[PBE+D3(BJ)] SrCdAsCl (#25): formation energy = -1.12 eV per atom
[PBE] B1 cesium fluoride, +2% biaxial strain in the (001) plane: energy relative to the unstrained cell = 2.195 meV/atom, mean in-plane stress, positive in tension = 0.747 GPa
[PBEsol] PtCoNi2Ge2Si2 (#6), -1.5% biaxial strain in the (010) plane: density of states within about 0.2 eV of the Fermi level = 0.302 states/eV per atom, energy relative to the unstrained cell = 3.478 meV/atom, mean in-plane stress, positive in tension = -2.857 GPa
[SevenNet-l3i5 (machine-learned potential)] In2HfSiO7 (#8) (remark: without LO-TO splitting): highest zone-center phonon = 992 cm⁻¹